bare Mo(110), intact adsorbed PH3, coverage 0.89 per nm²; r²SCAN on r²SCAN+rVV10 geometries (remark: at best metastable, as a reacted form is lower); work function Φ of the adsorbate/substrate system: 4.39 eV
bare Ru(0001) surface, intact adsorbed 1,3-dimethylimidazol-2-ylidene, adsorbed at a surface density of 0.99 × 10¹⁴ per cm²; r²SCAN on r²SCAN+rVV10 geometries; work function Φ of the adsorbate/substrate system: 3.54 eV
bare Ir(111) surface, reacted Ru(EtCp)2 (split into C14H17Ru (on Ir) and H (on Ir)), adsorbed at a surface density of 0.98 × 10¹⁴ per cm²; r²SCAN on r²SCAN+rVV10 geometries (remark: other products may be lower); work function Φ of the adsorbate/substrate system: 3.74 eV